splitting of the Ge-Ge bond by aqueous F⁻ in the GeH2(GeH3)-GeH3 cluster representing germanium, 6 further explicit waters, etchant at 1 mol/L, direct path with no adduct | r2SCAN-D4/SMD//B3LYP-D4 (remark: this method missed its lab check) | ΔG of the reactant complex vs. separated reactants (25 °C) 22.7 kJ/mol | Gibbs energy of the first intermediate relative to the separated reactants, with the bond broken and a new group on the center, 25 °C 133.4 kJ/mol | ΔG(separated reactants → Int2) at 25 °C, with the bond cleaved and a new substituent on the central atom 132.0 kJ/mol | Gibbs free energy change at 25 °C from the isolated reactants to the third transition state (transfer of hydrogen) 138.0 kJ/mol | free energy of the product complex with respect to the isolated reactants at 25 °C 58.6 kJ/mol
α-Al2O3 [R-3c], As on Al's site, net spin 1 μB at charge -3 and 0 μB at charge -4, in a metastable form at charge -3 | HISS (remark: one charge is never the lowest (negative U); an unsure charge correction; such values missed their lab check) | vertical transition energy for radiative electron capture, initial charge state -3 0.12 eV | E_abs for electron photoemission to the conduction band from q = -4 (vertical) 3.83 eV | vertical emission energy for radiative capture of a hole by the defect in charge state -4 5.61 eV | vertical optical ionization energy, hole to the valence band, initial charge state -3 9.33 eV
a-Al2O3/a-InGaZn4O7 stack, Zn atom (bonded to 4 O at 1.89 to 2.21 Å; 2.1 Å from the defect's centre; 0.3 Å into the amorphous InGaZn4O7 from the interface) at an O vacancy (charge +2; 0.1 Å into the amorphous Al2O3 from the interface) in a stack | HSE (remark: one small model of the interface; includes a wider rearrangement of the stack) | Zn IAO charge (ground state) 1.52 e
gas-phase dissociative ionization e⁻ + TeCl(NEt2) → TeCl⁺ + NEt2 + 2 e⁻ | CCSD(T)//ωB97X-D3(BJ) (remark: not checked against measurements) | thermochemical onset at 0 K 10.87 eV
zinc-blende GaP [F-43m], Cd on Ga's site next to O on P's site, charge 0, C3v symmetry, local vibrational mode: the only one, in a phonon gap | r²SCAN (remark: its lab check passed, but had no case like this) | harmonic wavenumber shift Δν on substituting ¹⁸O for ¹⁶O at the defect's oxygen site -13.0 cm^-1
gas-phase dissociative electron attachment e⁻ + GeCl3(OMe) → GeCl3 + OCH3⁻ | CCSD(T)//ωB97X-D3(BJ) (remark: not checked against measurements) | thermochemical onset at 0 K 2.28 eV
Hf substituted at the Ru position in non-crystalline Ru50Ti50, mean over sites | RPBE on r2SCAN geometries (remark: not checked against measurements; a learned potential made the glass; only 2 sites gave a value; sites were chosen for an easy hop of the host's atom) | binding energy to a neighboring Ru vacancy (positive = attractive) -0.21 eV
gas-phase ligand exchange between NbBr5 and SiCl4 to form NbBr4Cl and SiBrCl3 | PW6B95-D3(BJ)//ωB97X-D3(BJ) (remark: not checked against measurements) | ΔH_r(T = 298 K) 8.4 kJ/mol
bare α-quartz SiO2(0001), closed by siloxane bridges, one impact of a neutral 25 eV H atom, incident along the normal, aimed at a point 0.1 Å from the highest Si atom, on a line that passes 1.57 Å from O at the top and 1.51 Å from O 0.1 Å below the top, slab at 0 K, depths below the host's highest atom, negative above it | r2SCAN molecular dynamics (remark: the pseudopotentials make the closest collision's repulsion too low; one trajectory, not a mean) | E_k(slab) after 5.8 fs 2.52 eV | E_k(slab) after 6.8 fs 2.33 eV | E_k(slab) after 7.7 fs 2.06 eV | E_k(slab) after 8.7 fs 1.75 eV | E_k(slab) after 50.2 fs 1.40 eV
the reaction AlH(CH3)2* → Al(CH3)2* + H* on Al/Rh-terminated RhAl(110) precovered with 15.8 Al per nm², 1.01 nm² cell | rev-vdW-DF2 (remark: this method missed its lab check on clean surfaces' barriers; the surface itself rearranges; the clean surface was searched harder than the layer; the clean surface's value is doubtful) | difference in gas-referenced transition-state energy between the covered and clean surfaces (covered − clean) 1.21 eV
monoclinic hafnium dioxide [P21/c, monoclinic], Hf-site Ti next to the Li interstitial, charge 0, spin 1/2, about C1 symmetry | DD-PBE0 on HSE06 geometries | N↑ − N↓ summed over all Hf atoms 0.01 electrons | N↑ − N↓ summed over all Li atoms 0.03 electrons | N↑ − N↓ summed over all O atoms 0.08 electrons | N↑ − N↓ summed over all Ti atoms 0.87 electrons
rutile TiO2 with 1 In for Ti and 1 F for O in 16 formula units, lowest arrangement found, stress-free, space group Cm, the ideal rutile cell's axes a ≤ b | GGA-PBEsol (remark: not checked against measurements) | lattice constant a 4.619 angstrom | b 4.619 angstrom | c-axis length 2.962 angstrom | formula unit volume V_fu 31.60 Å³ | largest cell-angle deviation Δθ_max from 90° 0.5 deg
amorphous Ga-Zn oxide (Ga:Zn = 2:1), O atom (bonded to 3 Ga; 3.55 Å from the defect) at interstitial H (charge +1; as a hydroxyl; nearest metals Ga at 2.3 Å, Zn at 2.4 Å, Ga at 2.5 Å, Ga at 2.5 Å and Zn at 2.6 Å) | LAK on r2SCAN geometries (remark: such values missed their lab check; a learned potential made the glass) | ¹⁷O quadrupole coupling constant (C_Q) 5.82 MHz
magnesium-doped Hf0.25Zr0.75O2, antipolar orthorhombic phase (Pbca), 3.12% of cation sites doped, 1.56% of oxygen sites vacant as compensation, stress-free, one quasi-random Zr24Hf7MgO63 cell | HSE06 on r2SCAN+rVV10 geometries (remark: not checked against measurements) | top of the occupied states relative to that of the polar Pca2_1 phase, anion-aligned -0.11 eV | conduction-band offset relative to the polar Pca21 phase (anion-aligned) -0.01 eV
lead-doped β-Ga2O3 (C2/m) at a doping level of 6.3×10²⁰ cm⁻³ (1.67% of the gallium sites), periodic array of neutral dopants, site beside 6 O, at the undoped r2SCAN lattice, site symmetry m, no spin-orbit coupling | r²SCAN (remark: not checked against measurements; another form is close in energy, and other methods may prefer it) | dopant-induced VB edge shift (host-core reference) -0.006 eV | spectral weight P_Km(k) of the valence band edge state 97 % | Pb contribution to the valence band maximum 0.1 % | exchange splitting of the valence band maximum (minority minus majority spin) 0.010 eV
a-InGaO (In:Ga = 2:1), In atom (bonded to 6 O; 3.51 Å from the defect) at interstitial H (charge -1; as a hydroxyl; nearest metals In at 2.4 Å, In at 2.5 Å, In at 2.5 Å, In at 2.9 Å and Ga at 3.2 Å) | r²SCAN (remark: such values missed their lab check, which had only other elements; a learned potential made the glass; it may ionize in a larger cell; metals trap two of the electrons, and in HSE06 such forms are almost never as stable as charge +1; includes a lasting rearrangement of the glass) | ¹¹⁵In quadrupolar coupling constant C_Q 238 MHz | EFG asymmetry parameter η 0.68
As on Si's site with added H near the interface of SiO2 on Si0.75Ge0.25(001) strained to Si, 3.5 Å into the Si0.75Ge0.25 from interface 1 | r²SCAN (remark: one site in one model; the passivant doesn't stay bonded at the defect; its depth differs with its charge; this method missed its lab check) | length of the Si-H bond, charge 0 1.553 angstrom | harmonic Si-H stretch frequency at charge 0 1741 cm^-1 | anharmonic Si–H stretching frequency, charge state 0 1639 cm^-1 | harmonic Si-D stretching-mode wavenumber in the 0 charge state 1253 cm^-1 | anharmonic Si-D stretching frequency, charge state 0 1200 cm^-1
Ru(0001) with one fcc-bound H atom per top-layer Ru atom, C atom (bonded to 3 H and N) of intact adsorbed MeNH2, coverage 0.99 per nm² | r2SCAN on r2SCAN+rVV10 geometries | ground-state QTAIM charge of C 0.34 e | net Bader charge of the core-ionized carbon atom, core-hole charge included -0.80 e | screening electrons gained by the adsorbate with the core hole (Bader count, which overstates charge transfer) 0.33
surface reaction SiH4(ad) → SiH3(ad) + H(ad) on the Si termination of tetragonal WSi2(112) in the presence of preadsorbed Si (14.5 atoms per nm²), 1.24 nm² cell | rev-vdW-DF2 (remark: the surface itself rearranges; the layer rearranges into a lower form than its reference; the search may have missed a lower arrangement of the layer) | d_TS(Si-H), breaking bond 1.70 angstrom | TS imaginary mode frequency with a frozen slab (absolute value) 189 cm^-1 | Bader charge on the adsorbate in the transition state (net) -0.24 e | ZPE correction to the forward barrier -0.05 eV
Hf-doped Zn2SnO4 (P4122) with 6.25% of the Sn sites substituted (7.7×10²⁰ cm⁻³), periodic array of neutral dopants, at the undoped r2SCAN lattice, no spin-orbit coupling | LAK on r2SCAN geometries (remark: the same calculation in HSE06 missed its lab check) | calculated dopant-induced band-gap change ΔE_g between host-derived band edges 0.076 eV
the gas-phase ligand exchange Ir(EtCp)(CO)2 + Al(CH3)3 → Ir(CH3)(CO)2 + Al(EtCp)(CH3)2 | PBE0-D3(BJ)//ωB97X-D3(BJ) (remark: not checked against measurements) | enthalpy change at 298 K from the separated reactants to the singlet activated complex of step 1 of 2 98.8 kJ/mol
short-circuited Mo(110)/Hf0.5Zr0.5O2(001)/Mo(110) capacitor with a polar Pca2_1 film, 8 cation planes thick, ordered alloy, bcc Mo strained to fit the film, abrupt single-domain model, polarization counted from cubic fluorite, with Ti in place of the metal of the electrode's first plane at its top interface, polarized away from the top interface, planes counted from the interface that the polarization points away from | r2SCAN+rVV10 (remark: not checked against measurements) | layer-averaged cation Bader charge (cation layer 7) 2.66 e | layer-averaged cation Bader charge (cation layer 8) 2.25 e
wurtzite GaN [P63mc], Li on Ga's site next to Mn on Ga's site, charge +1, spin 1/2, about Cs symmetry, nucleus: Ga with 4 N at 1.93 to 1.95 Å, 5.19 Å from the atom with the most spin | PBEsol on HSE06 geometries (remark: the ground state is unsure; may not be the lowest state of this charge; may be spin-contaminated; the isotropic part lacks core polarization) | Fermi contact term for ⁶⁹Ga 67.8 MHz | dipolar hyperfine coupling T(⁶⁹Ga) (A∥ = A_iso + 2T) -1.95 MHz
reaction Rh(C2H4)2(Cp)* → Rh(C2H4)2* + (Cp)* on Rh(100) | harmonic transition-state theory on RPBE//rev-vdW-DF2 (remark: an adsorbate's ring lies on the surface, and has nearly left its metal; the barrier may be too low, as DFT didn't follow the whole path) | log10 of the rate constant of the forward reaction in s⁻¹ at 200 °C 12.0 | log10 of the rate constant of the forward reaction in s⁻¹ at 300 °C 12.1 | log10 of the rate constant of the forward reaction in s⁻¹ at 400 °C 12.2